{"compound": "Ta8Zn", "space_group": "I4/mmm", "method": "DFT-HSE06", "electronic DOS in a window of about ±0.4 eV centered on the Fermi energy [states/eV per atom]": 0.736}
{"compound": "Sr2Cu3Ga4Ge", "space_group": "P-4m2", "system": "In replacing Ge (InGe), sublattice concentration 1/4", "method": "BEEF-vdW", "electronic DOS in a window of about ±0.4 eV centered on the Fermi energy [states/eV per atom]": 0.402}
{"compound": "SnGe7", "space_group": "Pm", "system": "neutral vacancy on the Sn sublattice (VSn) (site 1 of 2), 32-site supercell", "method": "DFT (LDA)", "electronic DOS in a window of about ±0.4 eV centered on the Fermi energy [states/eV per atom]": 0.167}
{"compound": "Ge3Si11C2", "space_group": "P1", "system": "neutral vacancy on the Si sublattice (VSi) (site 9 of 11), 32-site supercell", "method": "DFT-PBEsol", "remark": "doubtful: it relaxed to a cell whose proportions differ from the given one's by over 8%", "electronic DOS in a window of about ±0.4 eV centered on the Fermi energy [states/eV per atom]": 0.187}
{"compound": "CaRh4P3", "space_group": "P4/mmm", "system": "neutral vacancy on the P sublattice (VP) (8-fold site), 32-site supercell", "method": "DFT-HSE06", "electronic DOS in a window of about ±0.4 eV centered on the Fermi energy [states/eV per atom]": 0.258}
{"compound": "hexagonal MnCoGe", "space_group": "P63/mmc", "system": "Fe substituting for Mn, 16.7% Fe", "method": "r²SCAN+rVV10", "electronic DOS in a window of about ±0.4 eV centered on the Fermi energy [states/eV per atom]": 0.493, "spin polarization near the Fermi level [%]": -17.25, "cell spin magnetic moment [Bohr magnetons]": 25.03, "highest spin moment of any atom [Bohr magnetons]": 3.640}
{"compound": "Ti2AlN", "space_group": "R3m", "system": "neutral vacancy on the Ti sublattice (VTi) (site 2 of 2), 28-site supercell", "method": "HSE12", "electronic DOS in a window of about ±0.4 eV centered on the Fermi energy [states/eV per atom]": 0.291}
{"compound": "SrIrO3", "space_group": "P6_3mc", "method": "rSCAN", "electronic DOS in a window of about ±0.4 eV centered on the Fermi energy [states/eV per atom]": 0.420}
{"compound": "HfIrCu4", "space_group": "F-43m", "method": "SOGGA", "electronic DOS in a window of about ±0.4 eV centered on the Fermi energy [states/eV per atom]": 0.606}
{"compound": "Ca2Zn3Ga4Al", "space_group": "P-4m2", "system": "neutral Zn-on-Ga antisite defect (ZnGa) (site 2 of 3), 40-site supercell", "method": "DFT-r2SCAN", "electronic DOS in a window of about ±0.4 eV centered on the Fermi energy [states/eV per atom]": 0.269}
{"compound": "Y8Si5As", "space_group": "I-4", "system": "neutral vacancy on the Y sublattice (VY) (site 1 of 2), 28-site supercell", "method": "DFT-HSE06", "electronic DOS in a window of about ±0.4 eV centered on the Fermi energy [states/eV per atom]": 0.242}
{"compound": "Ca2RhPd3Ge4", "space_group": "P-4m2", "system": "neutral vacancy on the Rh sublattice (VRh), 40-site supercell", "method": "DFT-HSE06", "electronic DOS in a window of about ±0.4 eV centered on the Fermi energy [states/eV per atom]": 0.357}
{"compound": "Ca4Pt8Al5GaSi2", "space_group": "C2", "system": "close pair", "method": "r²SCAN+D3(BJ)-ATM", "electronic DOS in a window of about ±0.4 eV centered on the Fermi energy [states/eV per atom]": 0.435, "defect–defect interaction energy (negative if attractive) [eV]": 0.002}
{"compound": "Mo4CP", "space_group": "I422", "method": "DFT-r2SCAN", "electronic DOS in a window of about ±0.4 eV centered on the Fermi energy [states/eV per atom]": 0.643, "mixing enthalpy with respect to I4/mcm Mo2P and I4/mcm Mo2C [meV atom⁻¹]": 121.2}
{"compound": "Bi2CuO4", "space_group": "P4/ncc", "system": "Pt substituting for Cu, 1 in 4", "method": "DFT-PBEsol", "remark": "not the ground state", "electronic DOS in a window of about ±0.4 eV centered on the Fermi energy [states/eV per atom]": 0.169, "spin polarization near the Fermi level [%]": 25.02, "cell spin magnetic moment [Bohr magnetons]": 2.929, "highest spin moment of any atom [Bohr magnetons]": 0.544}
{"compound": "ω-Ti", "system": "substitutional La dopant (LaTi) (14-fold site), 2.78% La-doped", "method": "DFT-HSE06", "electronic DOS in a window of about ±0.4 eV centered on the Fermi energy [states/eV per atom]": 0.691}